Computed values

[HSE06 on r2SCAN geometries] InGaZnO₄ in the amorphous state, O atom (bonded to 3 Ga at 1.86 to 1.88 Å), defect-free, quenched sample 5 (remark: such values missed their lab check; a learned potential made the glass): C_Q(¹⁷O) = 5.88 MHz